With PBEsol on r2SCAN geometries, we obtain for Zn diffusing by the vacancy mechanism in Ni2Si [#62] (at a Ni lattice site with a paired Ni vacancy, cell axes ordered b < a < c) (remark: not checked against measurements) a solute-vacancy binding energy (positive if they attract) of 0.17 eV.
Calculations on Ir migration by the vacancy mechanism in Ti2N [P42/mnm] (on Ti's site, paired with a vacancy of Ti) with optB86b-vdW on r2SCAN geometries (remark: not checked against measurements) yield a solute-vacancy binding energy (positive if they attract) of 0.55 eV.
Calculations on Si diffusing by the vacancy mechanism in Ru2Al3 [#139] (Si substituting for Ru together with an Ru vacancy as the initial state, whose lowest-energy solute-vacancy complex places Si on an Al site) with DFT (r2SCAN) (remark: not checked against measurements; may not be converged with the cell's size; the host rearranges differently round the pair and the lone vacancy) yield a solute-vacancy binding energy (positive if they attract) of 1.19 eV.
With optB86b-vdW on r2SCAN geometries, we obtain for Rh migration by the vacancy mechanism in TaSi2 [P6222] (on Ta's site, paired with a vacancy of Ta) (remark: not checked against measurements) a solute-vacancy binding energy (positive if they attract) of 0.24 eV.
Calculations on Bi migration by the vacancy mechanism in ZrN [Fm-3m] (on Zr's site, paired with a vacancy of Zr) with DFT (r2SCAN) (remark: not checked against measurements) yield a solute-vacancy binding energy (positive if they attract) of 0.30 eV.
Calculations on Ge diffusing by the vacancy mechanism in Ti2AlC [#194] (replacing aluminum, with an aluminum-site vacancy as its partner) with RPBE on r2SCAN geometries (remark: not checked against measurements) yield a solute-vacancy binding energy (positive if they attract) of 0.13 eV.
With PBEsol on r2SCAN geometries, we obtain for La diffusing by the vacancy mechanism in NbSi2 [#180] (replacing silicon, with a silicon-site vacancy as its partner) (remark: not checked against measurements) a solute-vacancy binding energy (positive if they attract) of 2.65 eV.
Calculations on Ni diffusing by the vacancy mechanism in TiSi [#62] (on the Ti site, paired with a V_Ti, axes b < c < a) with RPBE on r2SCAN geometries (remark: not checked against measurements) yield a solute-vacancy binding energy (positive if they attract) of 0.32 eV.
Calculations on Cd migration by the vacancy mechanism in TaB2 [P6/mmm] (on Ta's site, paired with a vacancy of Ta) with RPBE on r2SCAN geometries (remark: not checked against measurements; a structure wasn't relaxed in its final electronic state) yield a solute-vacancy binding energy (positive if they attract) of 0.04 eV.
With DFT (r2SCAN), we obtain for Ni diffusing by the vacancy mechanism in NbN [#187] (replacing niobium, with a niobium-site vacancy as its partner) (remark: not checked against measurements) a solute-vacancy binding energy (positive if they attract) of 0.47 eV.